{"formula": "trigonal ordered Hf0.5Ti0.5N", "sg": "P3m1", "case": "Mo-on-Hf substitution (site 2 of 3), substituted fraction x = 1/12", "xc": "PET-OMAD-S (machine-learned potential)", "substitution energy [eV]": 3.06}
{"formula": "layered α-lithium aluminium oxide", "case": "Pb-on-Al substitution, in-plane biaxial strain of +1%, (0001) orientation (pseudocubic {111}), 1-in-13 substitution", "xc": "LAK", "remark": "doubtful: it includes the strain energy of another functional's geometry", "substitution energy [eV]": 10.29}
{"formula": "Ba3Ac", "sg": "P63/mmc", "case": "Y substituting for Ba, 1 in 18", "xc": "DFT (r2SCAN)", "substitution energy [eV]": 0.44}
{"formula": "rhombohedral CoNiSi4", "sg": "R-3m", "case": "Ru-on-Co substitution, substituted fraction x = 1/4", "xc": "DFT (PBE)", "remark": "doubtful: it includes the strain energy of another functional's geometry", "substitution energy [eV]": 0.80}
{"formula": "cubic Al12Nb", "sg": "Im-3", "case": "Ga-on-Al substitution, substituted fraction x = 1/24", "xc": "PET-MAD-S 1.6 (machine-learned potential)", "substitution energy [eV]": 0.01}
{"formula": "tetragonal copper zinc silicon selenide", "sg": "I-4", "case": "Au-on-Zn substitution, substituted fraction x = 1/4", "xc": "PBEsol+D3", "remark": "doubtful: it includes the strain energy of another functional's geometry", "substitution energy [eV]": 1.80}
{"formula": "D022 NbAl3", "sg": "I4/mmm", "case": "Zn substituting for Al (site 2 of 2), 1 in 27", "xc": "DFT (r2SCAN)", "remark": "doubtful: it includes the strain energy of another functional's geometry", "substitution energy [eV]": 0.53}
{"formula": "Al2PAs", "sg": "P-4m2", "case": "Te substituting for P, 1 in 8", "xc": "DFT (LDA)", "remark": "doubtful: it includes the strain energy of another functional's geometry", "substitution energy [eV]": 1.30}